Calculated properties

compound; space group; system; theory; remark; work function [eV]
SrCu₂Si₂; I4/mmm; (100) surface, 6.2 Å slab; HSE; -; 3.9
TaRh₆Pt₅; Cmmm; (010) surface, 17.4 Å slab; LDA; -; 5.3
La₂Rh₂Pd; P4/mbm; (101) surface, 12.0 Å slab; GGA-PBEsol; -; 2.8
Mg₂Ga; P6̄2m; (101̄0) surface, 18.7 Å slab; r²SCAN; -; 3.4
Hf₆Sb₂As; -; slab model of the (101̄0) surface, around 13 Å in thickness, indices relative to the ordered structure's axes, outermost Hf exchanged for Ti; HISS; doubtful; 3.8
VRh₂Pt; Ama2; (100) surface, 8.6 Å slab; HSE; -; 5.2
ZrNbCGe; P3̄m1; (112̄0) surface, 8.1 Å slab; SCAN+rVV10; -; 3.7
Mg3Ir2RhIn3; P-62m; (10-10) surface, 6.6 Å film; GGA-PBEsol; -; 4.2
MnCo₄Al₅; P4/mmm; (110) surface, 8.0 Å slab; GGA-PBEsol; -; 4.9
BaSr₂Pd₂; Cmc2₁; (100) surface, 6.7 Å slab; HSE; -; 2.5
CoCu; R3̄m; (112̄0) surface, 7.4 Å slab; HSE; -; 4.3
Ti3TaMo8; Immm; (001) surface, 9.5 Å film; HSE; -; 4.0
Mg₂CuNiGe₂; -; slab model of the (010) surface, thickness ≈ 12 Å, indexed as {001} in the underlying tetragonal cell, Zn substituted for the outermost Mg; GGA-PBEsol; -; 4.4
ZrIr₄Sn₆; -; slab model of the (001) surface, around 10 Å in thickness, indices relative to the ordered structure's axes, outermost Sn exchanged for Si; r²SCAN; -; 5.0
Pb₅SnS₆; C2/m; (010) surface, 6.2 Å slab; LDA; doubtful; 4.1
Ca₂LaY; P4mm; (110) surface, 7.9 Å slab; r²SCAN; -; 2.8
Zr₆FeCo₅; Cmmm; (010) surface, 20.0 Å slab; HISS; -; 3.9
RuIrCuAl; P4mm; (110) surface, 6.1 Å slab; LDA; -; 5.0
PtPd₅Ag₄; P4/mmm; (110) surface, 7.9 Å slab; OFR2; -; 4.8
ZrSnSe₄; Pmn2₁; two-dimensional (2D) nanosheet, N = 2 layers; r2SCAN+D3(BJ); -; 6.1
FeCoPd4; P4/mmm; (101) surface, 10.5 Å film; GGA-PBEsol; -; 4.7
Sc₄Pt₂CuZn; -; slab model of the (112̄0) surface, ~9 Å slab cut parallel to {110} of the cubic parent structure, with Au occupying the outermost Cu sites; r²SCAN; -; 3.7
Cr8Ru5; -; (10-11) film, about 8 Å thick, with Mo for the outermost Cr; GGA-PBEsol; -; 4.5
La2Cu2Ga; Immm; (100) surface, 4.3 Å film; r2SCAN+SOC; -; 2.8